Calculated properties

formula, case, functional, remark, result
SiH3N(CH3)2* decomposition to SiH2N(CH3)2* + H* over Ni/Si-terminated NiSi(111) with 2.6 atoms/nm² of predeposited silicon, A = 1.16 nm², rev-vdW-DF2, the saddle is mainly another motion than the bond's breaking, Si-H bond length in the transition state (breaking bond) 1.63 Å; magnitude of the TS imaginary frequency with the slab atoms held fixed 166 cm^-1; net Bader charge on the adsorbate in the activated complex -0.08 e; zero-point energy contribution to the forward activation barrier -0.04 eV
"overlayer of Br atoms on C49-TiSi2(021) (Si termination, a < c < b)", A = 1.36 nm², optB88-vdW//rev-vdW-DF2, "not checked against measurements; the surface itself rearranges; may be far too high, as forms that rebuild the surface were set aside", "average formation energy per adsorbate with respect to Br2 gas, 10.3 adsorbates/nm² -1.50 eV"
supported Pt_6 cluster on a single layer of WS2, "most stable structure located, not reacted with the substrate", r²SCAN+rVV10, this method missed its lab check, energy per atom to break the cluster up completely into isolated adatoms on the surface 1.33 eV; energy required to detach a single atom from the cluster onto the bare surface as an isolated adatom 1.99 eV; formation energy per atom with respect to bulk metal 2.00 eV; Eb = (E_slab + n E_atom − E_cluster/slab)/n 4.11 eV; splitting energy into 4-atom + 2-atom adsorbed clusters 2.79 eV; splitting energy into 3-atom + 3-atom adsorbed clusters 3.16 eV
amorphous-phase Ga2O3, "Ga atom (bonded to 6 O; 2.50 Å from the defect) at interstitial H (charge +1; as a hydroxyl; nearest metals Ga at 2.4 Å, Ga at 2.5 Å, Ga at 2.6 Å, Ga at 2.6 Å and Ga at 2.7 Å)", r2SCAN meta-GGA, such values missed their lab check; a learned potential made the glass, ⁷¹Ga quadrupolar coupling constant C_Q 9.0 MHz; ηQ 0.86
oxygen–rubidium neutral-atom pair in isolation, "lowest-lying state found, measured from the free-atom dissociation limit", scalar-relativistic MP2, not checked against measurements, two-body interaction energy at 1 Å separation 43.77 eV; two-body interaction energy at 1.1 Å separation 25.66 eV; two-body interaction energy at 1.2 Å separation 15.10 eV; two-body interaction energy at 1.3 Å separation 8.802 eV; two-body interaction energy at 1.4 Å separation 4.907 eV; two-body interaction energy at 1.5 Å separation 2.384 eV
gas-phase reaction ZrCl3(NH2) → ZrCl2(NH2) + Cl, -, CCSD(T)//PBE0-D3(BJ), not checked against measurements, DH_298 (bond dissociation enthalpy) 475.4 kJ mol⁻¹
Ta in place of Hf paired with N in place of O at the 180° domain wall on (010) in polar orthorhombic (Pca21) Hf0.5Zr0.5O2, "with tetragonal displacements inverted across the wall and no slip of the polar layers, giving local Pbca order, alternating cation planes normal to c, defect associate of charge 0 occupying (0, 0, 0) and (0.25, -0.25, 0.25) in reduced coordinates of the nonpolar parent, 3-fold oxygen site, 53 Å² of wall per associate, wall motion taking oxygen across the cation plane", HSE06 on r²SCAN+rVV10 geometries, not checked against measurements, "barrier to the wall stepping through the defect in the more favorable direction 0.874 eV; barrier to the wall stepping through the defect in the less favorable direction 0.987 eV; overall energy barrier for the domain wall to pass the defect, easier direction 0.939 eV; overall DW propagation barrier across the defect site (harder direction) 0.987 eV; DW migration barrier, defect-free, same wall area 0.849 eV"
paratellurite (TeO2), substitutional Sb impurity at the Te site, r2SCAN meta-GGA, -, "r_min(Sb–O), charge state q = +1 1.89 Å; magnitude of the Sb displacement from its lattice site for defect charge +1 0.40 Å"